formula  space group  case  functional  remark  theoretical band gap [eV]
V$_2$Nb$_3$Te$_4$  Cm  on the lattice of Ta2Nb3Te4  r2SCAN  doubtful: it relaxed to a cell whose proportions differ from the given one's by over 8%  0.00
Ti4InN2S  P-6m2  -1.2% biaxial strain in the (11-20) plane  HSEsol  -  0.00
TiZrTaSe6  P3m1  -3% biaxial strain in the (0001) plane  HSE06  -  0.00
ZnRu$_3$Ta$_8$  P4/mmm  -  optB86b-vdW  -  0.00